First-principles data

orthorhombic YMoN3 (yttrium molybdenum nitride) [Ama2], +1.5% biaxial strain in the (010) plane, other dimensions held | r2SCAN meta-GGA | lowest Γ-point phonon frequency excluding acoustic modes (imaginary reported as negative): 70.12 1/cm | orientationally averaged electronic relative permittivity εr,∞: 7.536 | directionally averaged long-wavelength refractive index: 2.745
monoclinic RbPBr6 [C2/m] | HSE06 hybrid DFT | lowest Γ-point phonon frequency excluding acoustic modes (imaginary reported as negative): 24.13 1/cm
cubic K2GeH6 [Fm-3m], on the lattice of K2SiH6 | HSE06 hybrid DFT | lowest Γ-point phonon frequency excluding acoustic modes (imaginary reported as negative): 126.3 1/cm
monoclinic Mg2ZnS3 (magnesium zinc sulfide) [Cc] | r2SCAN meta-GGA | lowest Γ-point phonon frequency excluding acoustic modes (imaginary reported as negative): 78.38 1/cm
trigonal Ge3Si2C [P3m1] | DFT (PBEsol) | lowest Γ-point phonon frequency excluding acoustic modes (imaginary reported as negative): 68.63 1/cm
cubic intermetallic VMo2Mn [F-43m] | r2SCAN meta-GGA | lowest Γ-point phonon frequency excluding acoustic modes (imaginary reported as negative): 213.2 1/cm
hexagonal intermetallic ScAu5 [P-62m] | HSE06 hybrid DFT | lowest Γ-point phonon frequency excluding acoustic modes (imaginary reported as negative): 49.81 1/cm
hexagonal intermetallic Pt3Cd [P-6m2] | DFT (PBEsol) | lowest Γ-point phonon frequency excluding acoustic modes (imaginary reported as negative): 37.80 1/cm | phonon-limited in-plane resistivity ρab at room temperature: 13.06 μΩ-cm | e-ph resistivity at room temperature (I ∥ c): 21.62 μΩ-cm | total EPC strength λ: 0.482 | electron MFP at room temperature: 5.786 nm
hexagonal Ca3SeC3 [P-6m2], -1.5% uniaxial strain along [0001] | B3LYP | lowest Γ-point phonon frequency excluding acoustic modes (imaginary reported as negative): 82.48 1/cm
TaNbBi2 [Pmm2], -2% biaxial strain in the (010) plane | DFT (PBEsol) (remark: doubtful: it relaxed to a cell whose proportions differ from the given one's by over 8%) | lowest Γ-point phonon frequency excluding acoustic modes (imaginary reported as negative): 40.18 1/cm
rhombohedral Zn5STe4 [R3m], +1.12% shear strain between [11-20] and [0001] | HSE06 hybrid DFT | lowest Γ-point phonon frequency excluding acoustic modes (imaginary reported as negative): 31.80 1/cm
rhombohedral HfW2C2 (hafnium tungsten carbide) [R-3m] | PET-MAD-S 1.6 (machine-learned potential) | lowest Γ-point phonon frequency excluding acoustic modes (imaginary reported as negative): 77.40 1/cm
monoclinic MgNb2O6 (magnesium niobium oxide) [C2/m] | MACE-MPA-0 (machine-learned potential) | lowest Γ-point phonon frequency excluding acoustic modes (imaginary reported as negative): -97.62 1/cm
orthorhombic intermetallic TiRu2IrAl2 [Cmmm] | r2SCAN meta-GGA | lowest Γ-point phonon frequency excluding acoustic modes (imaginary reported as negative): 122.1 1/cm
rhombohedral La3Au3Bi2SbH3 [R3] | r2SCAN meta-GGA | lowest Γ-point phonon frequency excluding acoustic modes (imaginary reported as negative): 40.15 1/cm
hexagonal CSi3 [P-6m2], +2.25% biaxial strain in the (0001) plane | GFN1-xTB (tight binding) | lowest Γ-point phonon frequency excluding acoustic modes (imaginary reported as negative): 86.79 1/cm